DFT results

Crystal  Symmetry  System  Method  Result
alpha-beryllium oxide  -  -  a thermal average over PBEsol's bands (fitted to HSE06's)  electrons' conductivity mass on HSE06's bands 0.591 mₑ
tetragonal Ca2HgZnS4  I-42m  (101) facet  DFT (r2SCAN)  surface energy 0.38 J/m²
orthorhombic Ba5(BO3)3(CN)  C2221  -  phonons at Γ and the response to a field (r2SCAN)  static permittivity, as AMSET was given it 11.7; polar phonon's effective energy 37 meV
low-temperature monoclinic bismuth phosphate  -  -  DFT (r2SCAN)  shear modulus 49 GPa; Young's modulus 128 GPa
orthorhombic Zn2SnSiN4  Pmn21  (010) facet  DFT (r2SCAN)  ionization potential 5.39 eV
orthorhombic yttrium pentaphosphate  Pnma  -  DFT (r2SCAN)  shear modulus 36 GPa; Young's modulus 93 GPa
BiScSe2  R-3m  -  r2SCAN+rVV10  formation energy -1.23 eV per atom
L12 MgAg3  Pm-3m  -  DFT (r2SCAN)  resistivity at 300 K 3.0 μΩ cm